Computed values

crystal, case, theory, remark, BE(W 4f7/2) relative to the Fermi edge with single-line experimental calibration [eV], W 4f7/2 binding energy shift relative to the substrate peak [eV], initial-state contribution to the W 4f7/2 core-level shift relative to the substrate peak [eV], final-state relaxation term in BE(W 4f7/2) − BE(substrate W 4f7/2) [eV]
bare W(110), "surface W atom (bonded to 10 W, and to Cl and Mo of the adsorbate; 0.1 Å above the adsorbate-free surface's top heavy atom; one of 2 alike) beside reacted MoCl5 (split into Cl2Mo (on W) and 3 × Cl (on W)), coverage 0.88 per nm²", r2SCAN ΔSCF on r2SCAN+rVV10 geometries, "its lab check passed, but had no case like this; other products may be lower", 31.38, -0.01, 0.14, -0.15